We ran DFT (PBEsol) on Ti2CO [R-3m, No. 166] and found that its average DOS within approximately ±0.2 eV of the Fermi level is 0.411 states/eV per atom.
When a (100)-oriented surface of Pd2LaSb2 [P4/nmm, No. 129] (film 9.3 angstroms in thickness) is calculated with DFT (PBEsol), the average DOS within approximately ±0.2 eV of the Fermi level is 0.540 states/eV per atom.